DFT results

According to HSE06, TiSi$_{2}$N$_{4}$ (No. 164) has a theoretical least direct gap of 2.81 eV and a density of 3.50 g/cm³.
At the HSE06 level, ordered Ga$_{0.2}$Al$_{0.8}$As (No. 36) shows a theoretical least direct gap of 2.37 eV and a theoretical band gap with spin-orbit coupling of 1.95 eV.
At the HSE06 level, Lu2Te3 (R-3m) shows a theoretical least direct gap of 2.45 eV and a theoretical band gap with spin-orbit coupling of 1.28 eV.
At the HSE06 level, calcium germanide (CaGe) (No. 14) shows a theoretical least direct gap of 0.89 eV and a theoretical band gap with spin-orbit coupling of 0.58 eV.
According to HSE06, Na2O (Fm-3m) has a theoretical least direct gap of 3.54 eV.
According to HSE06, KMgH$_{2}$(BH$_{4}$) (No. 63) has a theoretical least direct gap of 4.70 eV.
At the r2SCANh level, barium titanium nitride (Ba$_{4}$TiN$_{4}$) (No. 2) shows a theoretical least direct gap of 1.68 eV, a density of 5.71 g/cm³ and an energy above competing phases of 47 meV/atom.
At the r2SCAN+rVV10 level, AgRhS2 (R3m) shows a theoretical least direct gap of 0.97 eV.